Calculated properties

At the RPBE//r2SCAN+rVV10 level, initially bare diamond(100), with symmetric dimers (2×1), after adsorbing 7.9 F per nm² (1.01 nm² cell) (remark: r2SCAN+rVV10 missed its lab check on level shifts; r2SCAN+rVV10's magnetism here may be an artefact) shows a shift of the vacuum level from the unmodified surface (against the potential deep in the slab) of 0.88 eV.
According to transition-state theory on optB88-vdW//r2SCAN+rVV10, the reaction Ru(EtCp)2 → C14H17Ru* + H* (by C-H scission; Ru(EtCp)2 = bis(ethylcyclopentadienyl)ruthenium) at a full inhibitor layer of methoxytrimethylsilane (bound by SiMe3(OMe) → SiC4H11O* + ½ H2; 2.5 per nm²), less one molecule per cell, on clean Ru(0001) (in-plane cell area 1.57 nm², pressure of the gas 10 Pa) (remark: not checked against measurements; a higher saddle may lie on the way; assumes that the H is carried off; with estimated vibrations) has a log10 of the net rate per site in s⁻¹, ignoring competing reactions (150 °C) of 1.2, a log10 of the net rate per site in s⁻¹, ignoring competing reactions (250 °C) of 0.7 and a log10 of the net rate per site in s⁻¹, ignoring competing reactions (350 °C) of 0.4.
At the transition-state theory on optB88-vdW//r2SCAN+rVV10 level, the reaction MoO2Cl2 → MoO2Cl* + Cl* at a full inhibitor layer of hexanethiol (bound by HexSH → C6H13* + S* + ½ H2; 2.6 per nm²), less one molecule per cell, on bare Mo(110) (1.54 nm² cell, gas at 10 Pa) (remark: not checked against measurements; an upper limit; with estimated vibrations) shows a log10 of the reaction probability per collision (400 °C) of 0.0.
According to DFT (r2SCAN), Si in Fd3̄m (stretched along [111] with all other stress components relaxed to a constant 8 GPa hydrostatic pressure, stress and strain in excess of their hydrostatic values) (remark: not checked against measurements) has an ideal tensile strength (first peak of the true stress) of 29.8 GPa and an engineering tensile strain at the peak stress of 22.5 %.
At the ωB97M-V//ωB97X-D3(BJ) level, the gas-phase dissociation MnH(CO)2⁺ → MnH(CO) + CO⁺ (remark: not checked against measurements) shows a dissociation energy at 0 K of 8.20 eV.
According to transition-state theory on ωB97M-V//r2SCAN+rVV10, the ligand transfer O* + Hacac → O-H* + acac*, which hands acac to a top Ti atom (originally bonded to 5 O) on clean (101) surface of anatase TiO₂ (surface area of 1.55 nm² per cell) (remark: not checked against measurements; a lower path may exist) has a log10 of the rate constant of crossing the barrier in s⁻¹ (from the adsorbed state, 150 °C) of 8.1, a log10 of the rate constant of crossing the barrier in s⁻¹ (from the adsorbed state, 250 °C) of 9.1 and a log10 of the rate constant of crossing the barrier in s⁻¹ (from the adsorbed state, 350 °C) of 9.7.
At the hybrid DFT (HSE06) level, near-interface O vacancy in Al₂O₃/Si(001) (within the amorphous Al₂O₃ layer, 0.2 Å from its boundary with the upper (001) face of Si (interface 1), 1 Al and 2 Si in the site's first coordination shell) (remark: one site in one model; shallow levels aren't counted) shows a stable charge across the gap of Si of 0.00 e.
According to r2SCAN on HSE06 geometries, C on Al's site next to a vacancy of Al in alpha-Al2O3 in R-3c (charge 0, spin 1, about C1 symmetry, nucleus: Al with 6 O at 1.84 to 1.98 Å, 1.87 Å from the atom with the most spin) (remark: the ground state is unsure; the isotropic part lacks core polarization) has an isotropic ²⁷Al hyperfine coupling a of -11.7 MHz and an axial ²⁷Al hyperfine coupling b (A∥ = a + 2b) of 0.44 MHz.
According to optB88-vdW//rev-vdW-DF2, cyclo-CH₂CH₂CH₂CH₂CH₂CH_ads at the Rh(211) surface (remark: the same calculation in rev-vdW-DF2 missed its lab check) has a formation energy (against CH4(g) and H2(g)) of 3.38 eV.
According to r2SCAN+rVV10, one HF molecule in densified amorphous SiO2 (at one cell's lowest site, centred 2.6 Å from the nearest atom of the undisturbed glass, closest contact H to O 1.85 Å, at rest) (remark: the glass is a bond-switching model) has a harmonic wavenumber of the guest with the glass held still (highest mode) of 3750 cm-1, a harmonic wavenumber of the guest with the glass held still (2nd highest mode) of 570 cm-1, a harmonic wavenumber of the guest with the glass held still (3rd highest mode) of 480 cm-1, a harmonic wavenumber of the guest with the glass held still (4th highest mode) of 190 cm-1, a harmonic wavenumber of the guest with the glass held still (5th highest mode) of 140 cm-1 and a harmonic wavenumber of the guest with the glass held still (6th highest mode) of 70 cm-1.
According to r2SCAN with a full core hole, an O atom (neighbours Zn at 1.96 Å (which has 4 O), In at 2.12 Å (5 O), In at 2.13 Å (5 O), In at 2.23 Å (5 O); 3.53 Å from the defect) at an O vacancy (charge +2; the missing O was bonded to 4 In; nearest metals In at 1.8 Å, In at 2.3 Å, In at 2.7 Å, In at 2.7 Å and In at 3.4 Å) in amorphous oxide of In and Zn in the atomic ratio 1:1 (remark: such values missed their lab check; a learned potential made the glass; the structure isn't a minimum in HSE06; includes a lasting rearrangement of the glass) has a shift of the onset of the O K-edge absorption (relative to the same atom without the defect) of 0.19 eV and a shift of the centroid of the O K-edge absorption (relative to the same atom without the defect) of 0.24 eV.
According to r2SCAN ΔSCF on HSE06 geometries, a Si atom (bonded to 3 O at 1.67 to 1.78 Å and 2 C at 1.95 to 2.09 Å; bonded to the added C; 1.2 Å into the amorphous SiO2 from the interface at the C face (000-1) of 4H-SiC) at interstitial C (charge -1; spin moment 1 μB; 0.4 Å into the amorphous SiO2 from the interface at the C face (000-1) of 4H-SiC) in a stack of SiO₂/4H-SiC (polar faces, model 3) (remark: atoms' shifts narrowly missed their lab check; one small model of the interface; the mean of any spin-split line; a lower structure may be missing; the frozen core made Si's shifts 12% too large in test molecules; not converged with the cell's size) has a core-level Si 2p binding-energy shift (relative to the same atom without the defect) of -1.16 eV.